Simulation summary

Calculations on ZnInPSe (R3m) with N12 yield a CBM effective mass of 0.09 m0.
With TPSS, we obtain for rhombohedral HfZrCSi (R3m) a density of states within about 0.2 eV of the Fermi energy of 0.361 states/eV per atom and a mean magnitude of the group velocity on the Fermi surface of 5.744 10⁵ m/s.